1. m-hafnium(IV) oxide, In at the Hf position (InHf), charge state -1: r²SCAN mean Bader charge on 2 O atoms at 2.1 Å from the defect centre -1.28 e, mean Bader charge on 2 O atoms at 2.2 Å from the defect centre -1.31 e, mean Bader charge on 2 O atoms at 2.3 Å from the defect centre -1.34 e, Bader charge on a single O atom at 2.4 Å from the defect centre -1.34 e, Bader charge on a single Hf atom at 3.3 Å from the defect centre 2.64 e, mean Bader charge on 4 Hf atoms at 3.4 Å from the defect centre 2.65 e
2. α-cristobalite SiO2(101) with 4.9 single silanols per nm², surface O atom (bonded to Si, and to W of the adsorbate; 0.4 Å below the adsorbate-free surface's top heavy atom) beside the adsorbed product of the step O-W(NtBu)2(NMe2)* + H2O → O-W(NtBu)2(OH)* + HNMe2 (earlier: W(NtBu)2(NMe2)2 binds at O-H and loses NMe2 as HNMe2), coverage 0.61 per nm²: r2SCAN on r2SCAN+rVV10 geometries (remark: the product may have lower forms) Bader atomic charge q(O) in the electronic ground state -1.42 e, QTAIM charge of O in the presence of the core hole, including the hole's charge -0.83 e
3. hydroxylated (0001) surface of α-Al2O3 with a bridging OH density of 15.3 nm⁻², surface O atom (bonded to H and Al, and to Al of the adsorbate; donating an H bond to O; 0.2 Å above the adsorbate-free surface's top heavy atom) beside the adsorbed product of the step O-AlEt2* + H2O → O-AlEt(OH)* + C2H6 (earlier: AlEt3 monomer binds at O-H and loses Et as C2H6), surface coverage 0.73 nm⁻²: r2SCAN on r2SCAN+rVV10 geometries (remark: the product may have lower forms) Bader atomic charge q(O) in the electronic ground state -1.56 e, QTAIM charge of O in the presence of the core hole, including the hole's charge -0.95 e